Computed values

[HSE06 ΔSCF on r2SCAN+rVV10 geometries] amorphous InGaZnO4 with 6.9 OH per nm², O atom (bonded to Mo; accepting an H bond from O) of intact adsorbed MoO2Cl2, coverage 0.86 per nm² (remark: not checked against measurements; one small patch, and a learned potential made the glass; the surface is metastable, as it has a lower form; partly dissociated, with a bond stretched by over 18%; at best metastable, as a reacted form is lower; a bond of the surface opens): EB(O 1s) − EB(O 1s, O bonded to Mo in MoO₂Cl₂ gas) = -2.66 eV